Simulation summary

| Crystal | Space group | Case | Theory | Remark | Result |
|---|---|---|---|---|---|
| orthorhombic TiPd martensite | - | [001]–[100] shear strain: +2.25% | hybrid DFT (HSE06) | - | N(E) within ~0.2 eV of EF 0.773 states/eV per atom; Fermi-surface average of vF 3.884 10⁵ m/s; strain-induced change in total energy 0.795 meV/atom; tangential stress 0.788 GPa |
| Ag₂Ga₂S₃Te | C2 | - | DFT (r2SCAN) | - | calculated band gap 1.33 eV |
| MgRu₂B₂ | P4/mbm | - | HSE03 | - | N(E) within ~0.2 eV of EF 0.242 states/eV per atom |
| Ga8NP7 | P-4m2 | - | GFN1-xTB (tight binding) | - | volume per atom 21.3 Å³/atom |
| Hf₂N₂O | C2/m | - | BEEF-vdW | - | calculated minimum vertical band gap 2.183 eV |
| Sc₃HfSn₂C₂ | P3m1 | - | DFT-PBEsol | - | formation energy per atom -0.80 eV/atom |
| calcium trisulfide (CaS₃) | P4̄2₁m | - | DFT (LDA) | - | formation energy per atom -1.16 eV/atom |
| Li₄AgBr₅ | R3m | - | r2SCAN+D3(BJ) | doubtful: it includes the strain energy of another functional's geometry | formation energy per atom -1.60 eV/atom |
| Sc₃InN₄ | Pmmn | - | DFT-PBEsol | - | unit-cell edge length a 3.201 Å; b lattice parameter 4.511 Å; cell parameter along the c axis 12.74 Å; density 5.518 g/cm³; ⟨dNN⟩ 2.228 Å |
| RbK2Ag3Sb2 | R-3m | - | DFT-PBEsol | doubtful | static dielectric constant 13.4 |
| LiSrSb | P4/nmm | - | SOGGA | without LO-TO splitting | highest Γ-point phonon frequency 367 1/cm |
| PbZn₃Se₂Te₂ | R3m | - | hybrid DFT (HSE06) | - | calculated minimum vertical band gap 1.489 eV; hole effective mass mh* harmonically averaged over directions 0.408 mₑ |